Simulation summary

Task: estimate the hybrid DFT (HSE06) result for an O vacancy near the interface of nitrided SiO2 on Si(001) (0.9 Å into the Si from interface 1, at a site bonded to 2 Si) (remark: one site in one model; one charge is only metastable; this method missed its lab check).
Answer: vertical charge transition level above the Si VBM (charge -2 → -1) 1.17 eV, relaxation energy after the vertical transition from charge -2 to -1 0.35 eV and ΔQ between the relaxed geometries of charge states -1 and -2 2.4 amu^½ Å

Q: What does DFT (r2SCAN) give for an O atom (bonded to 5 Zn at 1.93 to 2.16 Å) in amorphous In-Zn-O with In:Zn = 1:2 (sample 4, generated by quenching, no defect introduced) (remark: such values missed their lab check; a learned potential made the glass)?
A: The ¹⁷O quadrupole coupling C_Q (eQV_zz/h) is 2.95 MHz and the quadrupolar asymmetry parameter ηQ is 0.46.

Task: estimate the r2SCAN+rVV10//rev-vdW-DF2 result for solid Cd(C17H29)2 (C17H29 has SMILES CC(C)(C)c1cc(C(C)(C)C)[c-](C(C)(C)C)c1) (molecular crystal in the P21/c structure, primitive cell of 2 formula units) (remark: the same calculation in rev-vdW-DF2 missed its lab check on differences between like compounds).
Answer: static energy of sublimation ΔE_sub, phonons and molecular vibrations excluded 164.3 kJ mol⁻¹ and enthalpy of sublimation at 298 K, estimated as the static sublimation energy minus 2RT 159.4 kJ mol⁻¹

Task: estimate the DFT-PBEsol result for randomly placed Ge atoms on W sites in W (Im-3m) (6.0 per 100 lattice sites).
Answer: DOS at EF 0.43 states/(eV atom)